First-principles data

The (Mg_Si–C_i) defect complex in 4H-silicon carbide (4H polytype, charge -1, Cs symmetry, local vibrational mode: the only one, mainly a stretch of C-C) was studied in DFT-r2SCAN, where its share of the mode's kinetic energy (on the defect's C) equals 0.50, its share of the mode's kinetic energy (on a C 1.28 Å from the defect's C) equals 0.49 and its angle of the motion from the c axis (for the defect's C) equals 85 degrees.
C on O's site next to Sr on Hf's site in HfZrO4 in Pc (polar orthorhombic phase, Hf and Zr in alternate (001) planes, charge -1, at a 3-fold site of O, C1 symmetry, local vibrational mode: the 2nd highest of 2, an asymmetric Hf-C-Zr stretch) was studied in DFT-r2SCAN (remark: may lie within the host's longitudinal optical band), where its share of the mode's kinetic energy (on the defect's C) equals 0.66 and its share of the mode's kinetic energy (on a Zr 2.17 Å from the defect's C) equals 0.02.